Computed values

CaF2 (Fm-3m), Ni migration by the interstitial mechanism, path: the lowest for long-range travel, charge 0 | DFT-r2SCAN (remark: a doubtful electronic state; it may have changed its form; not checked against measurements) | migration barrier at -2% biaxial strain in the (001) plane in the most favourable orientation 0.403 eV | migration barrier at +2% biaxial strain in the (001) plane in the most favourable orientation 0.659 eV